DFT results

formula & symmetry & case & method & distance between the Cu-Cu neighbours that the load stretches most (at 0% tensile strain) [Å] & distance between the Cu-Cu neighbours that the load stretches most (at 1% tensile strain) [Å] & distance between the Cu-Cu neighbours that the load stretches most (at 2.5% tensile strain) [Å] & distance between the Cu-Cu neighbours that the load stretches most (at 5% tensile strain) [Å] & distance between the Cu-Cu neighbours that the load stretches most (at 7.5% tensile strain) [Å] & distance between the Cu-Cu neighbours that the load stretches most (at 10% tensile strain) [Å] \\
\hline
Cu (copper) & Fm-3m & [111] tensile test at a constant confining pressure of 4 GPa, other stresses relaxed, stress and strain measured from the hydrostatically compressed state & r2SCAN & 2.507 & 2.522 & 2.544 & 2.583 & 2.622 & 2.663 \\